First-principles data

Crystal & Symmetry & Functional & Result \\
\hline
Ga5CoSc3 & P-62m & DFT-r2SCAN & average Sc Bader charge 1.51 e; average Co Bader charge -0.93 e; average Ga Bader charge -0.72 e \\
AlGaZn4 & F-43m & DFT-r2SCAN & average Zn Bader charge -0.11 e; average Ga Bader charge -0.06 e; average Al Bader charge 0.49 e \\
Ba2CaAg3Sn4 & P-4m2 & DFT-r2SCAN & average Ba Bader charge 1.27 e; average Ca Bader charge 1.35 e; average Ag Bader charge -0.56 e; average Sn Bader charge -0.55 e \\
Ba3BiSn2O9 & P-3m1 & DFT-r2SCAN & average Ba Bader charge 1.59 e; average Bi Bader charge 2.28 e; average Sn Bader charge 2.53 e; average O Bader charge -1.35 e \\
CuY2KS4 & Cmcm & DFT-r2SCAN & average K Bader charge 0.83 e; average Y Bader charge 2.02 e; average Cu Bader charge 0.44 e; average S Bader charge -1.33 e \\
AlAgTi2 & P4/mmm & DFT-r2SCAN & average Ti Bader charge 0.94 e; average Ag Bader charge -1.02 e; average Al Bader charge -0.86 e \\
CsReO4 & Pnma & DFT-r2SCAN & average Cs Bader charge 0.93 e; average Re Bader charge 2.91 e; average O Bader charge -0.96 e \\
Sn4As3 & R-3m & r2SCAN+rVV10 & average Sn Bader charge 0.60 e; average As Bader charge -0.80 e \\